Within r2SCAN+rVV10, Sn3As4 (C2/m) is found to have a formation energy of -0.01 eV/atom. Within r²SCAN, Li2MgRuO4 (P2/m) is found to have a quadrupole coupling size (Ru) of 112 MHz and a highest NQR line (Ru) of 33.5 MHz. Sn6As2Te3Se (C2/m) was studied in r2SCAN+rVV10, where its colour CIELAB (L*) equals 88, its colour CIELAB (a*) equals 1, its colour CIELAB (b*) equals 2 and its colour CIELAB (C*) equals 2. Within r2SCAN+rVV10, SrPb2Br6 (R-3m) is found to have a field gradient Vzz (Sr) of 2.33 ×10²¹ V/m², a field gradient's asymmetry (Sr) of 0.00, a quadrupole coupling size (Sr) of 17.2 MHz, a highest NQR line (Sr) of 2.86 MHz, a field gradient Vzz (Pb) of 7.16 ×10²¹ V/m² and a field gradient's asymmetry (Pb) of 0.00.